At the r²SCAN level, LaVAl<sub>2</sub> (space group C2/m) shows an average volume per atom of 20.8 Å³/atom.
At the r²SCAN level, Cu<sub>2</sub>MoO<sub>3</sub> (space group P2<sub>1</sub>/m) (NM calculation) shows an average volume per atom of 12.7 Å³/atom.
According to r2SCAN+rVV10, Bi2Sb3P3 (space group P-1) has an average volume per atom of 28.6 Å³/atom.
At the r²SCAN level, Cs<sub>2</sub>GeSi (space group C2/c) shows an average volume per atom of 40.3 Å³/atom.
At the r²SCAN level, Ba<sub>2</sub>Mn<sub>3</sub>CuGe<sub>4</sub> (space group P4/nmm) shows an average volume per atom of 21.5 Å³/atom.
At the r2SCAN+rVV10 level, ZnIr<sub>2</sub>S<sub>5</sub> (space group C2/m) shows an average volume per atom of 17.2 Å³/atom.
According to r²SCAN, Y<sub>2</sub>HfSi (space group I4/mmm) has an average volume per atom of 25.5 Å³/atom.
At the r²SCAN level, ZnRu<sub>2</sub>O<sub>5</sub> (space group P6<sub>3</sub>/mmc) shows an average volume per atom of 11.9 Å³/atom.